First-principles data

crystal & space group & system & theory & remark & result \\
\hline
(10-10) LiCd surface & R-3m & 6.1 Å film & PBEsol & - & surface energy σ 0.70 J/m^2 \\
ZrGa3 & - & slab cut parallel to the (100) plane, about 10 Å thick, with Al for the outermost Ga & LDA & - & calculated band gap Eg 0.00 eV \\
IrPtO4 & Cmmm & Cl atom occupying an O lattice site (next to 1 Ir and 2 Pt), 1 in 16 & PBEsol & - & substitution energy 2.97 eV \\
Ti2SiGe & C2/m & (010) surface, 5.5 Å film & PBEsol & - & avg. NN distance rNN 2.587 Å; extent of the slab's atomic coordinates along the surface normal 3.969 Å; separation of the closest pair of atoms 2.515 Å \\
Si6CGe5 & P3m1 & neutral Ge vacancy (site 4 of 5), 36-atom cell & GFN1-xTB (tight binding) & - & density of states N(E) averaged over approximately EF ± 0.4 eV 0.284 states/eV per atom \\
CoNiRuSi6 & Imm2 & - & PET-OMat-S (machine-learned potential) & doubtful: the cell and its end members may not have kept one structure & energy relative to the composition-weighted average of CoNi2Si6 and CoRu2Si6 in their Immm forms 19.03 meV/atom \\
TaWS4 & Pmma & 2D sheet, 1 layer & WC+SOC & - & density of states N(E) averaged over approximately EF ± 0.2 eV 0.433 states/eV per atom \\
(10-10) NiZnSn2 surface & P-3m1 & 10.8 Å film & PBEsol & - & surface energy σ 0.95 J/m^2 \\